DFT results

r²SCAN predicts that Ca2AgNpO6 (C2/m) has a net magnetization of 0.0 Bohr magnetons per atom.
r²SCAN gives Li4PdNp3S8 (#12) a net magnetization of 0.2 Bohr magnetons per atom.
r²SCAN+U predicts that AgCoF3 (#2) has a net magnetization of 0.6 Bohr magnetons per atom.
r²SCAN+rVV10 gives Rb2LiEuBr6 (#225) a net magnetization of 0.0 Bohr magnetons per atom.
r²SCAN predicts that FeAuO (Cm) has a net magnetization of 0.6 Bohr magnetons per atom.
r²SCAN+U gives MgSc2VO6 (#1) a net magnetization of 0.1 Bohr magnetons per atom.
r²SCAN predicts that BaMnRhO6 (P312) has a net magnetization of 0.0 Bohr magnetons per atom.
r²SCAN predicts that Zr2V4Ga3N3 (#15) has a net magnetization of 0.0 Bohr magnetons per atom.
r²SCAN gives Ti2NbSb (#123) a net magnetization of 0.1 Bohr magnetons per atom.
r²SCAN+U predicts that SrPu(PO4)2 (#12) has a net magnetization of 0.3 Bohr magnetons per atom.
r²SCAN+U predicts that NiAlIrO6 (#163) has a net magnetization of 0.0 Bohr magnetons per atom.
r²SCAN gives Sc3FeCo8 (R3m) a net magnetization of 1.1 Bohr magnetons per atom.
r²SCAN gives LaNbMnGe2 (I-4m2) a net magnetization of 0.6 Bohr magnetons per atom.
r²SCAN predicts that Ba3Pt2O7 (#9) has a net magnetization of 0.1 Bohr magnetons per atom.
r²SCAN gives CuAl2Cr3S8 (#160) a net magnetization of 0.0 Bohr magnetons per atom.
r²SCAN+rVV10 gives (NH4)2RuCl6 (#225) a net magnetization of 0.1 Bohr magnetons per atom.
r²SCAN+U predicts that Sr3Ta2VO9 (#164) has a net magnetization of 0.0 Bohr magnetons per atom.
r²SCAN gives BaEu2PtO5 (#117) a net magnetization of 1.3 Bohr magnetons per atom.
r²SCAN+U+rVV10 predicts that TlSrMnCl5 (#15) has a net magnetization of 0.0 Bohr magnetons per atom.
r²SCAN+rVV10 predicts that CuMg3Cl8 (C2/m) has a net magnetization of 0.0 Bohr magnetons per atom.
r²SCAN gives CuCoOS (#11) a net magnetization of 0.0 Bohr magnetons per atom.
r²SCAN+U predicts that 2H-AgFeO2 (P63/mmc) has a net magnetization of 0.0 Bohr magnetons per atom.
Experiment gives Fe2VO4 (spinel, Fd-3m) a saturation moment per atom of 0.103 μB. r²SCAN+U gives Fe2VO4 (#12) a net magnetization of 0.1 Bohr magnetons per atom.
r²SCAN+U gives NiGaO3 (P-1) a net magnetization of 0.0 Bohr magnetons per atom.
r²SCAN predicts that Ta8VC4S8 (#166) has a net magnetization of 0.0 Bohr magnetons per atom.
r²SCAN gives Y5Co2Cu (#140) a net magnetization of 0.0 Bohr magnetons per atom.
r²SCAN+U predicts that TlCeCu2F8 (#97) has a net magnetization of 0.1 Bohr magnetons per atom.
r²SCAN gives CrTiN2 (R-3m) a net magnetization of 0.5 Bohr magnetons per atom.
r²SCAN gives GdRhIn2 (Cmcm) a net magnetization of 1.9 Bohr magnetons per atom.
r²SCAN+U gives juangodoyite Na2Cu(CO3)2 (#14) a net magnetization of 0.1 Bohr magnetons per atom.
r²SCAN+U gives KMnNpCl6 (#163) a net magnetization of 0.0 Bohr magnetons per atom.
r²SCAN+rVV10 predicts that CuMnIn2Se4 (#121) has a net magnetization of 0.6 Bohr magnetons per atom.